formula & symmetry & theory & result \\
\hline
C8H20F4O4Te & P21, No. 4 & r2SCAN+rVV10 & mh* along b 7.7 m₀; effective mass of holes at 7° to the bc-plane normal 16 m₀; hole effective mass at 7° from the c axis 40 m₀ \\
Ca2O6VW & C2/m, No. 12 & r2SCAN+U & hole effective mass at 10° from the c axis 3.0 m₀; mh* along b 3.9 m₀; effective mass of holes at 10° to the bc-plane normal 4.9 m₀ \\
Ba4As2O & Cmce & r2SCAN+rVV10 & hole effective mass along the c axis 0.42 m₀; mh* (∥ a) 0.52 m₀; mh* along b 1.9 m₀ \\
GeO12Rb2Te3 & R-3m, No. 166 & r2SCAN meta-GGA & effective hole mass parallel to the ab plane 4.1 m₀; hole effective mass along the c axis 2.2 m₀ \\
CsRhMo2O8 & P-3m1 & r2SCAN meta-GGA & effective hole mass parallel to the ab plane 1.8 m₀ \\
SrCaZnAsP & Cmc21 & r2SCAN meta-GGA & mh* (∥ a) 0.41 m₀; hole effective mass along the c axis 0.54 m₀; mh* along b 0.78 m₀ \\
BeKMnS3 & Cmcm, No. 63 & r2SCAN meta-GGA & hole effective mass along the c axis 0.67 m₀; mh* (∥ a) 1.6 m₀ \\
FrAsP2O8 & P-3 & r2SCAN meta-GGA & effective hole mass parallel to the ab plane 5.8 m₀; hole effective mass along the c axis 2.5 m₀ \\
Al2SiTe6 & C2/c, No. 15 & r2SCAN+rVV10 & mh* at 16° from [101] 0.69 m₀; mh* at 13° from [10−1] 2.4 m₀; mh* along b 3.7 m₀ \\
Ba3MgSi2 & Ibam, No. 72 & r2SCAN meta-GGA & hole effective mass along the c axis 0.51 m₀; mh* (∥ a) 0.77 m₀; mh* along b 2.4 m₀ \\
BrCdO4Tc & C2/m, No. 12 & r2SCAN meta-GGA & mh* along b 1.5 m₀; mh* (∥ a) 5.8 m₀ \\
CaO13P3Ti3 & P21/m, No. 11 & r2SCAN+U & mh* along b 5.8 m₀; effective mass of holes at 10° to the bc-plane normal 27 m₀ \\
Ag2GeRb2Se4 & Fddd, No. 70 & r2SCAN+rVV10 & hole effective mass along the c axis 0.62 m₀; mh* along b 1.8 m₀; mh* (∥ a) 7.1 m₀ \\
KSe4Sm & P4/nbm, No. 125 & r2SCAN+rVV10 & effective hole mass parallel to the ab plane 0.30 m₀; hole effective mass along the c axis 26 m₀ \\
KCu2(SO4)2(OH)·H2O & Cm, No. 8 & r2SCAN meta-GGA & mh* along b 5.2 m₀; hole eff. mass (7° from a) 6.1 m₀ \\
Cl3IPdTl2 & Amm2, No. 38 & r2SCAN+rVV10 & mh* (∥ a) 0.49 m₀; mh* along b 0.52 m₀; hole effective mass along the c axis 1.1 m₀ \\